Simulation summary

PBEsol gives the (100) surface of Pt2CuZn (I4/mmm) (7.9 Å film) a D(E) averaged from about 0.2 eV below to about 0.2 eV above E$_{F}$ of 0.458 states/eV per atom.
PBEsol predicts that a neutral Mn vacancy in AgMnSnSe$_{4}$ (Imma, orthorhombic) (calculated in a cell of 28 atoms) has an average outward displacement of the defect's nearest neighbors of 0.043 Å and a largest displacement of a host atom of 0.255 Å.
r2SCAN+SOC gives a (001)-oriented surface of MgAgF$_{4}$ (P2$_{1}$/c, monoclinic) (8.1 Å thick film) (remark: doubtful: it includes the strain energy of another functional's geometry) a surface energy γ of 0.6 J/m2.
LDA gives a neutral Mg antisite on the Cd site in ordered Mg$_{0.25}$Cd$_{0.25}$Zn$_{0.5}$O (Cmmm, orthorhombic) (calculated in a cell of 32 atoms) a calculated maximum gap around the Fermi energy of 1.086 eV and a calculated energy separation between the highest filled and lowest empty states of 1.086 eV.
r2SCAN+rVV10 gives a substitutional Sc impurity at the Ni site in β-NiAl (1-in-16 replacement) a ΔE$_{sub}$ of 2.4 eV.
PBEsol+D3 gives a (11$\bar{2}$0)-oriented surface of ordered Cd$_{0.6}$Hg$_{0.2}$Zn$_{0.2}$S (R3m, rhombohedral) (8.1 Å thick film) a CBM depth below vacuum of 4.1 eV.
PBEsol predicts that Sc$_{6}$TeS$_{4}$ (C2/m, monoclinic) has a transverse elastic wave velocity in the polycrystal of 3.426 km s⁻¹ and a Debye temperature from elastic constants of 423.5 K.
r2SCAN+rVV10 predicts that Nb substituting for Ge in GeSe2 (I-42d) (1 in 10) has a net μ$_{spin}$ per cell of 1 μB and a maximum spin magnetic moment on a single atom of 0.574 μB.
HSE06 predicts that a (10$\bar{1}$0)-oriented surface of LaPtPdIn (P6$_{3}$mc, hexagonal) (12.0 Å thick film) has a D(E) averaged from about 0.2 eV below to about 0.2 eV above E$_{F}$ of 0.505 states/eV per atom.
PET-MAD-S 1.6 (machine-learned potential) predicts that Ag$_{2}$Al$_{3}$ (R$\bar{3}$m, rhombohedral) has a ΔH$_{f}$ of 0.0 eV atom⁻¹.
r2SCAN gives a substitutional Sb impurity at the Pt site in TiPtTe$_{4}$ (P$\bar{3}$m1, trigonal) (1-in-4 replacement) (remark: doubtful: it includes the strain energy of another functional's geometry) a ΔE$_{sub}$ of 1.6 eV.
BEEF-vdW gives a substitutional Cu impurity at the Ag site in SrAu$_{2}$Ag$_{2}$ (I4/mmm, tetragonal) (1-in-10 replacement) a ΔE$_{sub}$ of 0.3 eV.
PBEsol gives a (010)-oriented surface of Ti$_{3}$C$_{2}$N (Immm, orthorhombic) (4.3 Å thick film) a D(E) averaged from about 0.2 eV below to about 0.2 eV above E$_{F}$ of 0.329 states/eV per atom.
r2SCAN predicts that neutral H at an interstitial site in Zn$_{3}$GaO$_{4}$ (I$\bar{4}$2m, tetragonal) (calculated in a cell of 32 atoms) has a largest displacement of a host atom of 0.158 Å.
HSE06 predicts that a (11$\bar{2}$0)-oriented surface of PdNi$_{3}$ (R$\bar{3}$m, rhombohedral) (5.1 Å thick film) (remark: doubtful: it includes the strain energy of another functional's geometry) has a surface energy γ of 1.5 J/m2.
r2SCAN gives a (100)-oriented surface of RbNa$_{2}$SbO$_{4}$ (I$\bar{4}$2m, tetragonal) (5.9 Å thick film) a VBM depth below vacuum of 6.2 eV.
r2SCAN predicts that Co$_{5}$NiCu$_{4}$ (P3m1, trigonal) has a ΔH$_{f}$ of 0.1 eV atom⁻¹.
PBEsol predicts that CaPtAl (P$\bar{6}$2m, hexagonal) has an elastic stiffness coefficient c$_{33}$ of 145.6 GPa, an elastic stiffness coefficient c$_{44}$ of 47.50 GPa, a Poisson's ratio (Hill) of 0.340, a v$_{L}$ (polycrystal) of 4.294 km s⁻¹, a transverse elastic wave velocity in the polycrystal of 2.115 km s⁻¹ and a Debye temperature from elastic constants of 263.6 K.
r2SCAN gives a (110)-oriented surface of La$_{5}$Ag$_{3}$ (P4/mmm, tetragonal) (13.3 Å thick film) a D(E) averaged from about 0.2 eV below to about 0.2 eV above E$_{F}$ of 1.076 states/eV per atom.
HSE06 gives a substitutional K impurity at the Sr site in Sr$_{2}$RuZnO$_{6}$ (C2/m, monoclinic) (1-in-8 replacement) (remark: doubtful: the cells may be in different spin or electronic states, so their differences needn't come from the stated change) a D(E) averaged from about 0.4 eV below to about 0.4 eV above E$_{F}$ of 0.079 states/eV per atom and a DOS spin polarization near E$_{F}$ of 96.23 %.
HSE06 predicts that MgMnBr$_{6}$ (P$\bar{1}$, triclinic) has a calculated energy gap of 0.6 eV.
rVV10 gives La$_{2}$SnI$_{2}$ (P$\bar{3}$m1, trigonal) a lowest zone-centre optic mode frequency (negative when imaginary) of 52.43 1/cm.
rev-vdW-DF2 predicts that a (11$\bar{2}$0)-oriented surface of NbAu$_{2}$ (P6/mmm, hexagonal) (9.2 Å thick film) (remark: doubtful: it includes the strain energy of another functional's geometry) has a surface energy γ of 2.1 J/m2.
PBEsol predicts that the (110) surface of ScCoPtGa (F-43m) (6.5 Å film) has an average distance from each atom to its closest neighbor of 2.550 Å, a distance between the top and bottom atomic planes of the slab of 4.609 Å and a smallest interatomic separation of 2.402 Å.